First-principles data

Co-decorated Σ13 [001](320) symmetrical tilt boundary in fcc copper, sitting substitutionally on Cu positions, solute excess counted as 4.34 solute atoms per nm² by LDA + Landauer transport (remark: the same calculation in r2SCAN missed its lab check on pure metals' clean boundaries; the solute hardly binds there; the solute's site lies off the boundary plane; the functionals differ widely on the added resistance; what a magnetic solute adds depends strongly on the functional; may not be converged) => RA_↑ 0.308 fΩ m², spin-down specific resistance 1.64 fΩ m²
Σ19 (116)[1-10] symmetric tilt grain boundary in CsCl-type RuAl by LDA + Landauer transport (remark: the same calculation in r2SCAN missed its lab check on pure metals' clean boundaries; its magnetic state is unsure) => RA_↑ 1.16 fΩ m², spin-down specific resistance 1.16 fΩ m²